Computed values

r2SCAN on r2SCAN+rVV10 geometries predicts that a C atom (bonded to O and 2 C; one of 2 alike) of intact adsorbed acetylacetone (enol) on dried amorphous SiO2, with strained, exposed Si and 1.4 free OH per nm² (coverage 0.69 per nm²) (remark: one small patch, and a learned potential made the glass; the surface is metastable, as it has a lower form; at best metastable, as a reacted form is lower; less sure, as electrons probably drifted into a level that the hole pulls down) has a C Bader charge (core-hole state, incl. hole charge) of -0.39 e and a screening electrons gained by the adsorbate with the core hole (Bader count, which overstates charge transfer) of 0.13.